{"formula": "h-boron nitride", "sg": "P6₃/mmc", "case": "Liᵢ defect", "xc": "r2SCAN+rVV10", "remark": "this charge state isn't settled", "nearest-neighbour Li–B distance, charge state 0 [Å]": 2.07}